{"formula": "SrPtP", "sg": "P-6m2, #187", "xc": "DFT (r2SCAN)", "heat of formation [eV atom⁻¹]": -1.25}